## Ti₄AuZn₅ (C2/m, #12)
r2SCAN results
net magnetization: 0.00 μB/atom

## FeSCl7 (P21/c)
r2SCAN+U+rVV10 results
net magnetization: 0.00 μB/atom

## Y7C2Sb3 (Cmmm)
r2SCAN results
net magnetization: 0.00 μB/atom

## Ru2WAl (Fm-3m)
r2SCAN results
net magnetization: 0.13 μB/atom